First-principles data

PET-OMat-S (machine-learned potential) gives Cs2PtHgBr6 (space group I4/mmm) a formation energy from the elements of -1.10 eV atom⁻¹.

HSE06 predicts that BaRuV2O8 (10-10) (space group P-3m1) (d_slab = 9.5 Å) (remark: doubtful) has a calculated band gap of 0.92 eV.

rMS-RPBEl gives Ti4AuC2As (space group P-6m2) (remark: doubtful: it includes the strain energy of another functional's geometry) a formation energy from the elements of -0.83 eV atom⁻¹.

PBEsol0 predicts that Sn2GeSi11 (space group Cm) has a calculated maximum bandgap in the neighbourhood of the Fermi energy of 1.180 eV and a calculated highest occupied to lowest unoccupied eigenvalue gap of 1.180 eV.

r²SCAN predicts that AlIn2Ga3As2Sb4 (space group C222) has a mass per unit volume of 6.555 g/cm^3, an average distance from each atom to its closest neighbor of 2.741 Å, an a-axis lattice constant of 3.137 Å, a cell parameter along the b axis of 23.13 Å, a c-axis length of 7.698 Å and a mean In–neighbor distance (6 nearest neighbors) of 3.002 Å.

HISS gives Pt2GeSi (100) (space group Pmc2_1) (d_slab = 9.1 Å) (remark: doubtful: it includes the strain energy of another functional's geometry) a γ_surf of 1.51 J/m^2.

r2SCAN+D3(BJ) gives Ge substituting for P in RbZnP (space group P-6m2) (1 in 12) (remark: doubtful) an energy of substitution of 1.90 eV.

r²SCAN predicts that Rb2CdSnCl6 (space group R-3) has a calculated band gap of 2.45 eV.

LDA gives KNaAl2Si2 (space group P4mm) a calculated highest occupied to lowest unoccupied eigenvalue gap of 0.000 eV.

HSE06 gives a 2D slab of CoSI (space group C2/m) (1-layer slab) a calculated direct band gap of 1.899 eV.

PBEsol predicts that Mn2VS4 (space group C2/m) has a magnetic moment per atom of 0.73 μB per atom.

r²SCAN gives a neutral P antisite on the S site (site 5 of 6) in NaYP2S6 (space group P-1) (cell size N_atoms = 40) a mean outward displacement of first-shell atoms from the defect site of 0.011 Å and a largest displacement of a host atom of 0.262 Å.

PBEsol predicts that Sc2NS (space group P6_3/mmc) has an elastic constant C33 of 305.8 GPa, an elastic constant C44 of 121.7 GPa, a ν_H of 0.207, a polycrystalline longitudinal sound velocity of 8.593 km/s, a transverse acoustic velocity v_T in polycrystalline form of 5.222 km/s and a Debye temperature derived from elastic moduli of 713.6 K.

SevenNet-0 (machine-learned potential) gives IrPt2AgO6 (space group R3) a volume per atom of 11.9 Å³/atom.

PBEsol gives the (100) surface of Pt7Sn3 (space group C2/m) (7.6 Å film) a γ_surf of 1.10 J/m^2.

vdW-DF2 predicts that Pb2RuBiO6 (001) (space group P2_1/c) (d_slab = 16.6 Å) (remark: not the ground state) has a work function of 4.58 eV.